Ti at the (11-23)[1-100] symmetric tilt boundary in hexagonal close-packed Ru, solute in place of Ru, solute density per area 3.63 nm⁻² by DFT-r2SCAN -> shortest Ti-Ru distance 2.61 Å, Bader charge of the Ti solute 1.46 e, expansion normal to the boundary, relative to the clean one 0.03 Å